{"formula": "reaction Hf(cyclo[CCHCHCHCH])CpCl* → HfCpCl* + cyclo[CCHCHCHCH]* on Hf/N-terminated HfN(100)", "xc": "optB88-vdW//rev-vdW-DF2", "remark": "the same calculation in rev-vdW-DF2 missed its lab check", "forward activation barrier from the adsorbed reactant [eV]": 1.25}
{"formula": "cyclo[C(CH3)(NCH3)N(CH3)SiH]* → cyclo[C(CH3)(NCH3)N(CH3)Si]* + H* step on NiSi(010) (mixed Ni/Si termination, axes b < a < c)", "xc": "r2SCAN+rVV10//rev-vdW-DF2", "remark": "the same calculation in rev-vdW-DF2 missed its lab check; only an estimate, as no saddle converged", "forward activation barrier from the adsorbed reactant [eV]": 0.12}
{"formula": "CH3CH(CH3)OH* → CH3CH(CH3)O* + H* on Mo(110) precovered with 1.7 C6H6/nm²", "case": "supercell area of 1.75 nm²", "xc": "optB88-vdW//rev-vdW-DF2", "remark": "the same calculation in rev-vdW-DF2 missed its lab check on clean surfaces' barriers", "forward activation barrier from the adsorbed reactant [eV]": 0.20}
{"formula": "CHCHCHC* + C2* formation from CCHCHCHCC* on the (210) plane of TiSi with a terminating Si layer (unit cell edges b < c < a)", "xc": "optB88-vdW//rev-vdW-DF2", "remark": "the same calculation in rev-vdW-DF2 missed its lab check; a much lower path may exist", "forward activation barrier from the adsorbed reactant [eV]": 1.67}
{"formula": "HCHO(ads) → HCO(ads) + H(ads) on RuAl(110) with mixed Al/Ru termination", "xc": "rev-vdW-DF2", "remark": "this method missed its lab check", "forward activation barrier from the adsorbed reactant [eV]": 0.03, "ETS relative to the gas-phase reactant [eV]": -1.70}
{"formula": "the reaction SiHCl3* → SiHCl2* + Cl* on Co/Si-terminated CoSi(100) precovered with 3.2 Me-amd per nm²", "case": "1.56 nm² cell, Me-amd: N,N'-dimethylacetamidinate", "xc": "optB88-vdW//rev-vdW-DF2", "remark": "the same calculation in rev-vdW-DF2 missed its lab check on clean surfaces' barriers; the layer has a lower arrangement that the search missed; the barrier may be too low, as DFT didn't follow the whole path", "forward activation barrier from the adsorbed reactant [eV]": 0.54, "ETS relative to the gas-phase reactant [eV]": -0.19}
{"formula": "reaction Ir(C2H4)2(Cp)* → Ir(cyclo[CCHCHCHCH])(C2H4)2* + H* on Ir(211) precovered with 7.7 O per nm²", "case": "supercell area of 1.82 nm²", "xc": "rev-vdW-DF2", "remark": "this method missed its lab check on clean surfaces' barriers", "forward activation barrier from the adsorbed reactant [eV]": 0.83}
{"formula": "CHCCHCHCHCC(a) → CCCHCHCHCC(a) + H(a) on the Rh(100) facet", "xc": "RPBE//rev-vdW-DF2", "forward activation barrier from the adsorbed reactant [eV]": 0.98}
{"formula": "step SiCl3OH* → SiCl3* + OH* on the tetragonal polymorph of MoSi2, (110) facet, Mo/Si-terminated", "xc": "rev-vdW-DF2", "remark": "this method missed its lab check", "forward activation barrier from the adsorbed reactant [eV]": 0.97, "ETS relative to the gas-phase reactant [eV]": -0.77}
{"formula": "decomposition of surface-bound SiH2I2 to surface-bound SiH2I and I on Si-terminated PtSi(011) (b < a < c) bearing an F precoverage of 5.1 per nm²", "case": "supercell area of 1.58 nm²", "xc": "rev-vdW-DF2", "remark": "this method missed its lab check on clean surfaces' barriers; it may split as it lands; the barrier may be too high, as the path starts above the reactants' lowest state; the surface itself rearranges; the layer rearranges into a higher form than its reference, and a lower one may exist", "forward activation barrier from the adsorbed reactant [eV]": 1.06}
{"formula": "cleavage of PCH3* into CH3* and P* on Al/Cu-terminated η2-CuAl(001) (setting with b shortest and a longest)", "xc": "r2SCAN+rVV10//rev-vdW-DF2", "remark": "the same calculation in rev-vdW-DF2 missed its lab check", "forward activation barrier from the adsorbed reactant [eV]": 1.14}
{"formula": "the reaction CH3OH* → CH3O* + H* on Ru(10-15) precovered with 1.8 (EtCp) per nm²", "case": "1.69 nm² cell", "xc": "r2SCAN+rVV10//rev-vdW-DF2", "remark": "the same calculation in rev-vdW-DF2 missed its lab check on clean surfaces' barriers", "forward activation barrier from the adsorbed reactant [eV]": 0.49, "reverse barrier height, Eb,rev, from products at infinite separation on the surface [eV]": 1.66}
{"formula": "Al(C2H5)* → Al* + C2H5* on the Al-terminated NiAl(100) surface", "xc": "RPBE//rev-vdW-DF2", "remark": "the barrier may be too low, as DFT didn't follow the whole path", "forward activation barrier from the adsorbed reactant [eV]": 1.06}
{"formula": "Al(CH3)3Cl* → Al(CH3)3* + Cl* over the clean Al-terminated D023-ZrAl3(110) surface", "xc": "RPBE//rev-vdW-DF2", "forward activation barrier from the adsorbed reactant [eV]": 0.60}
{"formula": "splitting of surface-bound WO2Cl2 into adsorbed WOCl2 and one oxygen adatom on the silicon-terminated (112) face of tetragonal WSi2 precovered with 7.2 hydrogen atoms per square nanometer", "case": "supercell area of 1.24 nm²", "xc": "RPBE//rev-vdW-DF2", "remark": "the layer rearranges into a higher form than its reference, and a lower one may exist", "forward activation barrier from the adsorbed reactant [eV]": 0.97}